DFT results

Formula  Space group  Functional  Result
Ba3Ca3As2P4  P-62m  r2SCAN+rVV10  elastic constant C11 75.1 GPa; elastic constant C12 30.6 GPa; elastic constant C13 31.4 GPa; elastic constant C33 88.0 GPa; elastic constant C44 30.0 GPa
Ni3Si4  C2/m  DFT-r2SCAN  elastic constant C46 10.8 GPa
AgIrF6  R-3  DFT-r2SCAN  elastic constant C15 5.7 GPa
CsH3P2O6  P-1  DFT-r2SCAN  elastic constant C11 42.0 GPa; elastic constant C12 11.3 GPa; elastic constant C13 14.8 GPa; elastic constant C22 41.2 GPa; elastic constant C23 13.0 GPa; elastic constant C33 27.2 GPa
NdNiB5O10  P21/c  r2SCAN+U  elastic constant C46 2.7 GPa
Mg3NpN4  I4/mmm  DFT-r2SCAN  elastic constant C11 267 GPa; elastic constant C12 115 GPa; elastic constant C13 107 GPa; elastic constant C33 272 GPa; elastic constant C44 140 GPa; elastic constant C66 123 GPa
Sr2AgGa2  C2/m  DFT-r2SCAN  elastic constant C46 -2.9 GPa
CsMoP2O7  P21/c  r2SCAN+U  elastic constant C44 23.2 GPa; elastic constant C55 26.9 GPa; elastic constant C66 70.8 GPa; elastic constant C15 0.8 GPa; elastic constant C25 2.3 GPa; elastic constant C35 6.6 GPa
Sr3Zn2As4  C2/m  r2SCAN+rVV10  elastic constant C46 6.1 GPa
TaVFe  Imma  DFT-r2SCAN  elastic constant C11 294 GPa; elastic constant C12 114 GPa; elastic constant C13 155 GPa; elastic constant C22 384 GPa; elastic constant C23 129 GPa; elastic constant C33 307 GPa
Au4Ge  Cmmm  DFT-r2SCAN  elastic constant C44 29.0 GPa; elastic constant C55 3.2 GPa; elastic constant C66 20.2 GPa
NaPtAlO4  Imma  DFT-r2SCAN  elastic constant C11 227 GPa; elastic constant C12 78.5 GPa; elastic constant C13 97.4 GPa; elastic constant C22 307 GPa; elastic constant C23 151 GPa; elastic constant C33 200 GPa